DFT results

Ti3NbCo8 (space group Cm), Zr substituting for Ti (next to 12 Co and 4 Ti), 1 in 9
functional: GGA-PBEsol
remark: doubtful: it relaxed to a cell whose proportions differ from the given one's by over 8%
substitution energy: 0.0 eV

CuTi2Te4 (space group I41/amd), Sn substituting for Ti, 1 in 8
functional: HSE12s
remark: doubtful: the cells may be in different spin or electronic states, so their differences needn't come from the stated change
net spin moment of the cell: 4.61 μB
largest spin moment on one atom: 0.989 μB